First-principles data

aluminum grain-boundary diffusion along the CSL Σ5 (310)[001] symmetric tilt boundary in face-centred cubic rhodium
functional: RPBE
remark: the same calculation in r2SCAN missed its lab check
energy of the substitutional Al above the most stable state of Al there: 0.00 eV
energy of the pair of substitutional Al and a vacancy on Rh sites above the most stable state of Al there: 1.20 eV
energy of the Al interstitial or interstitialcy above the most stable state of Al there: 0.53 eV